Computed values

With r²SCAN+rVV10, we obtain for the band of the antisymmetric C-H stretch of CH3 bonded to Si (10 modes per cell) at the reacting site after the step O-H* + SiMe3(NMe2) → O-SiMe3* + HNMe2 on α-cristobalite SiO2(101) with 2.4 OSiMe3 and 2.4 OH per nm² (1.6 nm² cell) (remark: one of several forms of this termination; the product may have lower forms) a mean length of the stretching bonds of 1.093 Å and a Cartesian force constant between the bond's two atoms (along the bond) of 30.3 eV/Å².